crystal, case, theory, remark, result
β-phase Si3N4 (0001) surface functionalized with NH2 at 6.0 groups/nm² and NH at 6.0 groups/nm², "etch step (*N)2Si(OH)2 + H2O(g) + H2O(g) → (*N)Si(OH)3 + *NH + H2O(g) (H2O breaking the Si-N back bond, with a second H2O as the proton's relay; once the site has reacted with 1 H2O; the site also has a dative bond to *NH2), 1.50 nm² surface cell", HSE06-D3(BJ)//r2SCAN+rVV10, r2SCAN+rVV10 missed its lab check on barriers; a higher saddle may lie on the way; a lower path may exist; includes the relief of any strain from the step before; other bonds change too, activation barrier (from an intermediate) 2.24 eV; transition-state energy (relative to the separated reactants) 1.09 eV; reverse barrier (from the adsorbed products) 2.80 eV
"H-saturated Si(100)-2×1 (two H per dimer, one on each Si)", "reaction Si-H* + PCl3 → Si-PCl2* + HCl (ligand exchange on a hydrogen-ended surface), 1.18 nm² supercell", RPBE//r2SCAN+rVV10, not checked against measurements; a lower path may exist, "activation barrier (from the adsorbed state) 1.96 eV; transition-state energy (relative to the separated reactants) 2.17 eV; reverse barrier (from the adsorbed products) 1.49 eV; overall barrier (largest rise from any state to a later one, desorption included) 2.17 eV"
germanium (100)-(2×1) with a single iodine on each dimer atom, "etch step (*Ge)2(*GeI)GeI + H2O(g) + H2O(g) → (*Ge)2(*GeI)Ge(OH) + HI(g) + H2O(g) (H2O replacing I, with a second H2O as the proton's relay), 1.28 nm² surface cell", rev-vdW-DF2//r2SCAN+rVV10, r2SCAN+rVV10 missed its lab check on barriers; the saddle covers only part of the step, "activation barrier (from the adsorbed state) 0.79 eV; transition-state energy (relative to the separated reactants) 0.35 eV; reverse barrier (from an intermediate) 0.67 eV; overall barrier (largest rise from any state to a later one, desorption included) 1.13 eV"
otherwise H-terminated AlN(0001)-(2×2) with N adatoms, "reaction OH* + H* → H2O(g) (recombinative desorption) at an adatom and the nearest rest atom (N-H and Al-OH), 1.00 nm² surface cell", HSE06-D3(BJ)//r2SCAN+rVV10, r2SCAN+rVV10 missed its lab check on barriers; the saddle may be that of another motion, activation barrier 2.85 eV
"wurtzite ZnO(10-10), hydroxylated with 3.0 nm⁻² terminal OH, 3.0 nm⁻² bridging OH and 3.0 nm⁻² H2O", "reaction O-H* + SiMe3(NMe2) → O-SiMe3* + HNMe2 (first ligand exchange), 1.34 nm² surface cell", RPBE//r2SCAN+rVV10, r2SCAN+rVV10 missed its lab check on barriers, activation barrier (largest rise from a minimum to a saddle) 1.00 eV; transition-state energy (relative to the separated reactants) 1.27 eV; reverse barrier (largest rise from a minimum to a saddle) 0.76 eV
(101) surface of α-cristobalite SiO2 with 4.9 Q³ silanols per nm², "reaction O-GaEt2* + N2H4 → O-GaEt(NHNH2)* + C2H6 (co-reactant's ligand exchange; following O-H* + GaEt3 → O-GaEt2* + C2H6; the grafted Ga is bonded to one O and one OH of the surface), 1.63 nm² supercell", RPBE//r2SCAN+rVV10, r2SCAN+rVV10 missed its lab check on barriers, activation barrier (from the adsorbed state) 1.30 eV; transition-state energy (relative to the separated reactants) 0.60 eV; reverse barrier (from the adsorbed products) 1.06 eV
"hydroxylated α-Al2O3(0001), with 15.3 bridging OH per nm²", "reaction O-H* + O-Al(acac)2* → (O)2Al(acac)* + Hacac (later ligand exchange; following O-H* + Al(acac)3 → O-Al(acac)2* + Hacac; the grafted Al is bonded to one O and two OH of the surface), 1.37 nm² cell", r2SCAN+rVV10, this method missed its lab check on barriers, activation barrier 0.62 eV; reverse barrier (from the adsorbed products) 0.19 eV
NiO(100) at zero adsorbate coverage, "ligand transfer O* + SOCl2 → O-SOCl* + Cl*, which hands Cl to a top Ni atom (originally bonded to 5 O), 1.38 nm² surface cell", r2SCAN+rVV10, not checked against measurements; a higher saddle may lie on the way; a surface atom is also pulled from its site; the saddle covers only a later part of the step; the saddle may be that of another motion, activation barrier (from the adsorbed state) 0.79 eV
Si0.5Ge0.5(100)(2×1) with two H per dimer (one on each atom), "etch step (*Ge)2(*SiH)Ge• + NF3(g) → (*Ge)2(*SiH)GeF + NF2(g) (the dangling bond taking F from NF3), 1.22 nm² surface cell", rev-vdW-DF2//r2SCAN+rVV10, r2SCAN+rVV10 missed its lab check on barriers; one random arrangement of the alloy; semilocal DFT tends to lower or remove radicals' barriers, "activation barrier (from the adsorbed state) 0.06 eV; transition-state energy (relative to the separated reactants) -0.10 eV; reverse barrier (from the adsorbed products) 2.13 eV; overall barrier (largest rise from any state to a later one, desorption included) 0.16 eV"
hydroxylated rutile-phase SnO2(110) bearing 4.7 terminal and 4.7 bridging OH groups per nm², "reaction OH* + EtOH → OEt* + H2O (surface group's replacement), 1.29 nm² surface cell", rev-vdW-DF2//r2SCAN+rVV10, not checked against measurements; a lower path may exist; sensitive to the slab's thickness, activation barrier (from the adsorbed state) 0.86 eV; transition-state energy (relative to the separated reactants) 0.17 eV; reverse barrier (from the adsorbed products) 0.62 eV
"InP(110) surface, no adsorbates or surface termination groups", "reaction MeOH → OMe* + H* (dissociative adsorption), 1.47 nm² surface cell", r2SCAN+rVV10, this method missed its lab check on barriers, activation barrier (from the adsorbed state) 1.46 eV; transition-state energy (relative to the separated reactants) 0.44 eV; reverse barrier 0.92 eV
clean zb ZnS(110) slab, "etch step (*Br)(*SH)2ZnBr → the surface without it + ZnBr2(g) (ZnBr2 leaving; once the site has reacted with 2 HBr), 1.22 nm² surface cell", HSE06-D3(BJ)//r2SCAN+rVV10, not checked against measurements; no saddle was found, activation barrier 1.41 eV